DFT results

IrIn6 (P4/mmm, tetragonal) by r2SCAN meta-GGA → lowest optical phonon at the zone centre (negative if imaginary) 13.06 cm⁻¹
MgCl2 (P63mc) by r²SCAN+D3(BJ) → lowest optical phonon at the zone centre (negative if imaginary) 31.11 cm⁻¹, mean lattice thermal conductivity at 300 K 7.305 W/(m K), lattice thermal conductivity across the c axis at 300 K 10.43 W/(m K), mean lattice thermal conductivity at 300 K with a single isotope of each element 7.487 W/(m K)
Y2CuO2 (I4/mmm, tetragonal), same cell size and shape as Y2AuO2 by DFT (PBEsol) → lowest optical phonon at the zone centre (negative if imaginary) 65.86 cm⁻¹
Mg2NiPd (Fm-3m, cubic) by r2SCAN meta-GGA → lowest optical phonon at the zone centre (negative if imaginary) 133.5 cm⁻¹
RbLiCu2Br4 (I222, orthorhombic) by DFT (PBEsol) → lowest optical phonon at the zone centre (negative if imaginary) 24.77 cm⁻¹, mean electronic relative permittivity 3.532, long-wavelength refractive index (mean over directions) 1.879
MoRhCu2 (P4/mmm, tetragonal) by DFT (PBEsol) → lowest optical phonon at the zone centre (negative if imaginary) 131.7 cm⁻¹
LiTlS (P3m1, trigonal) by DFT (PBEsol) → lowest optical phonon at the zone centre (negative if imaginary) 108.4 cm⁻¹, mean electronic relative permittivity 7.450, long-wavelength refractive index (mean over directions) 2.729
WNb2Al9 (Fmmm, orthorhombic) by DFT (PBEsol) → lowest optical phonon at the zone centre (negative if imaginary) 76.55 cm⁻¹, electron-phonon coupling constant λ 0.512, electrons' mean free path at 300 K 4.384 nm
PbSi3Ge4 (R3m, rhombohedral), -0.75% isotropic strain within the (0001) plane by PET-MAD-S 1.6 (machine-learned potential) → lowest optical phonon at the zone centre (negative if imaginary) 36.20 cm⁻¹
SrHfPd2 (P4/mmm, tetragonal) by r2SCAN meta-GGA → lowest optical phonon at the zone centre (negative if imaginary) 61.61 cm⁻¹
Ta2Se3 (P21/m, monoclinic), -3% isotropic strain within the (010) plane by r2SCAN meta-GGA → lowest optical phonon at the zone centre (negative if imaginary) 72.47 cm⁻¹
ZrRhBi (F-43m, cubic), -1% isotropic strain within the (001) plane by r2SCAN meta-GGA → lowest optical phonon at the zone centre (negative if imaginary) 155.9 cm⁻¹, mean electronic relative permittivity 17.14, long-wavelength refractive index (mean over directions) 4.140
Cd3SeTe2 (Imm2, orthorhombic) by DFT (PBEsol) → lowest optical phonon at the zone centre (negative if imaginary) 35.05 cm⁻¹, mean lattice thermal conductivity at 300 K 4.848 W/(m K), mean lattice thermal conductivity at 300 K with a single isotope of each element 4.905 W/(m K)
Y2PtAu (Fm-3m) by DFT-LDA → lowest optical phonon at the zone centre (negative if imaginary) 45.82 cm⁻¹
ordered CdS0.4Se0.6 (R3m, rhombohedral), +1% isotropic strain within the (0001) plane by DFT (PBEsol) → lowest optical phonon at the zone centre (negative if imaginary) 25.29 cm⁻¹
ScZr3C (Pm-3m), on the lattice of ScZr3O by r2SCAN meta-GGA → lowest optical phonon at the zone centre (negative if imaginary) 141.2 cm⁻¹
LiTlO (R-3m, rhombohedral) by rev-vdW-DF2 → lowest optical phonon at the zone centre (negative if imaginary) 35.51 cm⁻¹, mean lattice thermal conductivity at 300 K 2.711 W/(m K), lattice thermal conductivity across the c axis at 300 K 3.458 W/(m K), lattice thermal conductivity along the c axis at 300 K 1.215 W/(m K), mean lattice thermal conductivity at 300 K with a single isotope of each element 2.719 W/(m K)
Y2ZrN3 (P-3m1, trigonal), at a pressure of 4 GPa by HSE12s → lowest optical phonon at the zone centre (negative if imaginary) 141.7 cm⁻¹
SrZn3Ga (I4mm, tetragonal) by PET-OMat-S (machine-learned potential) → lowest optical phonon at the zone centre (negative if imaginary) 58.34 cm⁻¹
BaSrPF (P4/nmm, tetragonal) by r²SCAN+D4 → lowest optical phonon at the zone centre (negative if imaginary) 32.58 cm⁻¹, mean electronic relative permittivity 5.420, long-wavelength refractive index (mean over directions) 2.328
ordered BeS0.8Te0.2 (I-4m2, tetragonal) by DFT (PBEsol) → lowest optical phonon at the zone centre (negative if imaginary) 93.90 cm⁻¹, mean electronic relative permittivity 5.975, long-wavelength refractive index (mean over directions) 2.444, birefringence (extraordinary less ordinary index) -0.028
BeCd3Te4 (Pmm2, orthorhombic) by r2SCAN meta-GGA → lowest optical phonon at the zone centre (negative if imaginary) 32.61 cm⁻¹, mean lattice thermal conductivity at 300 K 4.121 W/(m K), mean lattice thermal conductivity at 300 K with a single isotope of each element 4.189 W/(m K)
27R-SiC, +2% strain applied along the [0001] axis by r2SCAN meta-GGA → lowest optical phonon at the zone centre (negative if imaginary) 102.2 cm⁻¹, mean electronic relative permittivity 6.675, long-wavelength refractive index (mean over directions) 2.584, birefringence (extraordinary less ordinary index) 0.078 [lab value: unstrained SiC (3C, F-43m): electronic permittivity = 6.52; unstrained SiC (moissanite, P63mc): size of the birefringence = 0.043 (synthetic); unstrained SiC (wurtzite, P63mc): refractive index = 2.648 (at 589.5 nm)]
GeN3Cl (P21/m) by r2SCAN meta-GGA (remark: doubtful: it relaxed to a cell whose proportions differ from the given one's by over 8%) → lowest optical phonon at the zone centre (negative if imaginary) 46.70 cm⁻¹, mean electronic relative permittivity 3.627, long-wavelength refractive index (mean over directions) 1.904